Simulation summary

crystal & symmetry & system & method & result \\
\hline
LiPd$_{2}$BiO$_{4}$ & P4/nmm & - & DFT (PBE) & formation enthalpy -1.02 eV per atom \\
ScInN2 & P4/mmm & - & DFT (PBEsol) & calculated band gap E$_{g}$ 0.46 eV \\
molybdenum mononitride & I4/mmm & (110)-oriented surface, thickness t = 8.0 Å & DFT (PBEsol) & DOS near E$_{F}$ (about ±0.2 eV) 0.510 states/eV per atom \\
Cd2InSbS4Br2 & Cm & - & DFT (PBE) & conduction-band effective mass 0.35 m₀ \\